{"compound": "Br in place of one Nb atom 0.7 Å below the Si-terminated NbSi2(10-12) surface", "system": "Br relaxes off the site", "method": "RPBE on rescaled rev-vdW-DF2 geometries", "remark": "the same calculation in rev-vdW-DF2 missed its lab check on pure metals; a host atom moved far off its site", "E_f(Br_Nb) vs. HBr(g) − 0.5 H₂(g) and solid Nb [eV]": 1.22}
{"compound": "Ag in place of one Si atom 4.5 Å below the Si-terminated CoSi2(111) surface", "method": "RPBE on rescaled rev-vdW-DF2 geometries", "remark": "the same calculation in rev-vdW-DF2 missed its lab check on pure metals; the thin clean slab is slightly more stable with its upper planes slid", "energy to replace one silicon atom with silver using the elemental solids as reservoirs [eV]": 2.22, "segregation energy E_seg with respect to the same type of site at a depth of 6.1 Å (negative if this site is favoured) [eV]": 0.01}
{"compound": "substitutional Sn at the Si site 4.4 Å below the Co/Si-terminated CoSi(100) surface", "method": "r2SCAN+rVV10 on rescaled rev-vdW-DF2 geometries", "remark": "the same calculation in rev-vdW-DF2 missed its lab check on pure metals; the slab may have a lower magnetic state; the clean slab may be magnetic", "formation energy of substitutional Sn on the Si site (relative to bulk solid α-Sn and Si) [eV]": 2.69}
{"compound": "single P_Al defect 5.7 Å beneath the Al-terminated NiAl(100) surface", "method": "rev-vdW-DF2", "remark": "this method missed its lab check on pure metals; the clean slab may be magnetic; run without spin, though it may be magnetic", "substitutional incorporation energy (P source: gaseous PH₃ minus 3/2 H₂, Al sink: crystalline Al) [eV]": 0.87}
{"compound": "Sn in place of one Al atom 2.7 Å below the Al-terminated γ-TiAl(110) surface", "system": "indices of the four-atom cell", "method": "r2SCAN+rVV10 on rescaled rev-vdW-DF2 geometries", "remark": "the same calculation in rev-vdW-DF2 missed its lab check on pure metals; the slab may have a lower magnetic state", "formation energy of substitutional Sn on the Al site (relative to bulk solid α-Sn and Al) [eV]": 0.25, "segregation energy E_seg with respect to the same type of site at a depth of 5.5 Å (negative if this site is favoured) [eV]": 0.03}
{"compound": "Ru_Al in Al₃Sc(111) (Al/Sc-terminated, site depth 4.9 Å)", "method": "rev-vdW-DF2", "remark": "this method missed its lab check on pure metals", "energy to replace one aluminum atom with ruthenium using the elemental solids as reservoirs [eV]": -0.08}
{"compound": "Ir(100) with one Ir atom 3.8 Å below the surface replaced by Ta", "method": "RPBE on rescaled rev-vdW-DF2 geometries", "remark": "the same calculation in rev-vdW-DF2 missed its lab check on pure metals; the real surface reconstructs, unlike this one", "energy to replace one iridium atom with tantalum using the elemental solids as reservoirs [eV]": -1.89}
{"compound": "As_Ni in NiSi(111) (Ni/Si-terminated, site depth 0.3 Å)", "system": "axes b < a < c, As relaxes off the site", "method": "rev-vdW-DF2", "remark": "this method missed its lab check on pure metals", "substitution energy ΔE_sub (As source: AsH₃ gas minus 3/2 H₂, Ni sink: bulk ferromagnetic Ni) [eV]": -0.39}
{"compound": "θ-CuAl₂(001) slab with one Ta atom substituted at the Cu site 1.0 Å below its Al-terminated surface", "method": "BEEF-vdW on rescaled rev-vdW-DF2 geometries", "remark": "the same calculation in rev-vdW-DF2 missed its lab check on pure metals", "energy to replace one copper atom with tantalum using the elemental solids as reservoirs [eV]": 1.10}
{"compound": "B substituting for one Ru atom 0.8 Å beneath the stepped Ru(10-15) surface", "method": "rev-vdW-DF2", "remark": "this method missed its lab check on pure metals", "substitutional incorporation energy (B source: gaseous BH₃ minus 3/2 H₂, Ru sink: crystalline Ru) [eV]": -0.45, "segregation energy E_seg with respect to the same type of site at a depth of 3.9 Å (negative if this site is favoured) [eV]": -1.33}
{"compound": "W(100) with one W atom 3.1 Å below the surface replaced by Ti", "method": "r2SCAN+rVV10 on rescaled rev-vdW-DF2 geometries", "remark": "the same calculation in rev-vdW-DF2 missed its lab check on pure metals", "energy to replace one tungsten atom with titanium using the elemental solids as reservoirs [eV]": -0.75, "segregation energy E_seg with respect to the same type of site at a depth of 4.6 Å (negative if this site is favoured) [eV]": -0.31}
{"compound": "Mo(100) with one top-layer Mo atom replaced by Ge", "method": "rev-vdW-DF2", "remark": "this method missed its lab check on pure metals", "energy to replace one molybdenum atom with germanium using the elemental solids as reservoirs [eV]": -1.77, "segregation energy E_seg with respect to the same type of site at a depth of 4.6 Å (negative if this site is favoured) [eV]": -2.20}
{"compound": "Ge substituting for one Ru atom at a depth of 0.2 Å in Ru/Si-terminated RuSi(110) (CsCl structure)", "method": "rev-vdW-DF2", "remark": "this method missed its lab check on pure metals", "energy to replace one ruthenium atom with germanium using the elemental solids as reservoirs [eV]": 1.53, "segregation energy E_seg with respect to the same type of site at a depth of 4.2 Å (negative if this site is favoured) [eV]": -2.49}
{"compound": "Ni in place of one Si atom 2.1 Å below the Sc-terminated ScSi(010) surface", "system": "axes c < a < b", "method": "BEEF-vdW on rescaled rev-vdW-DF2 geometries", "remark": "the same calculation in rev-vdW-DF2 missed its lab check on pure metals", "Ni-for-Si replacement energy (reference states: ferromagnetic solid for Ni, elemental solid for Si) [eV]": 0.61}
{"compound": "WSi₂(112) (tetragonal, Si termination) with F on one top-plane Si site", "system": "F relaxes off the site", "method": "r2SCAN+rVV10 on rescaled rev-vdW-DF2 geometries", "remark": "the same calculation in rev-vdW-DF2 missed its lab check on pure metals", "E_f(F_Si) vs. HF(g) − 0.5 H₂(g) and solid Si [eV]": -0.33, "segregation energy E_seg with respect to the same type of site at a depth of 4.4 Å (negative if this site is favoured) [eV]": -3.81}
{"compound": "silicon substituted for one platinum atom 1.0 Å beneath the silicon-terminated (011) surface of PtSi", "system": "axes b < a < c, Si relaxes off the site", "method": "r2SCAN+rVV10 on rescaled rev-vdW-DF2 geometries", "remark": "the same calculation in rev-vdW-DF2 missed its lab check on pure metals", "energy to replace one platinum atom with silicon using the elemental solids as reservoirs [eV]": 2.33, "segregation energy E_seg with respect to the same type of site at a depth of 4.0 Å (negative if this site is favoured) [eV]": -0.78}
{"compound": "single Pt_Si defect 4.5 Å beneath the Si-terminated IrSi(011) surface", "system": "axes b < a < c", "method": "RPBE on rescaled rev-vdW-DF2 geometries", "remark": "the same calculation in rev-vdW-DF2 missed its lab check on pure metals; a whole plane shifted sideways, so it may depend on the slab's size", "energy to replace one silicon atom with platinum using the elemental solids as reservoirs [eV]": 2.90}
{"compound": "Cu(110) with one top-layer Cu atom replaced by S", "method": "BEEF-vdW on rescaled rev-vdW-DF2 geometries", "remark": "the same calculation in rev-vdW-DF2 missed its lab check on pure metals; metastable, as the impurity lies lower away from the site", "substitution energy ΔE_sub (S reservoir: H₂S gas minus H₂, Cu reservoir: solid Cu) [eV]": -0.92, "segregation energy E_seg with respect to the same type of site at a depth of 3.7 Å (negative if this site is favoured) [eV]": -1.68}
{"compound": "C54-TiSi₂(111) slab with one Mg atom substituted at the Ti site 4.7 Å below its Si-terminated surface", "system": "axes a < b < c", "method": "BEEF-vdW on rescaled rev-vdW-DF2 geometries", "remark": "the same calculation in rev-vdW-DF2 missed its lab check on pure metals; the clean surface is partly reconstructed", "energy to replace one titanium atom with magnesium using the elemental solids as reservoirs [eV]": 2.85}
{"compound": "substitutional Ag on the Mo site in amorphous MoN", "system": "mean over sites", "method": "r²SCAN", "remark": "not checked against measurements; a learned potential made the glass", "E_sub (vs. bulk Ag and bulk Mo) [eV]": 2.80}
{"compound": "Si-terminated NiSi₂(111) slab with one Pt atom substituted for Si in its uppermost atomic plane", "method": "BEEF-vdW on rescaled rev-vdW-DF2 geometries", "remark": "the same calculation in rev-vdW-DF2 missed its lab check on pure metals", "energy to replace one silicon atom with platinum using the elemental solids as reservoirs [eV]": 0.51, "segregation energy E_seg with respect to the same type of site at a depth of 4.6 Å (negative if this site is favoured) [eV]": 1.12}
{"compound": "ferromagnetic Ni(111) slab with one P-for-Ni substitution 4.0 Å below the surface", "method": "r2SCAN+rVV10 on rescaled rev-vdW-DF2 geometries", "remark": "the same calculation in rev-vdW-DF2 missed its lab check on pure metals", "substitution energy ΔE_sub (P source: PH₃ gas minus 3/2 H₂, Ni sink: bulk ferromagnetic Ni) [eV]": -1.12}
{"compound": "Ta substituting for one Rh atom 0.7 Å beneath the stepped Rh(211) surface", "method": "RPBE on rescaled rev-vdW-DF2 geometries", "remark": "the same calculation in rev-vdW-DF2 missed its lab check on pure metals", "energy to replace one rhodium atom with tantalum using the elemental solids as reservoirs [eV]": -1.87, "segregation energy E_seg with respect to the same type of site at a depth of 4.5 Å (negative if this site is favoured) [eV]": 0.00}
{"compound": "Pt on Ta's site in amorphous Ta50Si20N30", "system": "mean over sites", "method": "PBEsol on r2SCAN geometries", "remark": "not checked against measurements; a learned potential made the glass", "E_sub (vs. bulk Pt and bulk Ta) [eV]": 1.09}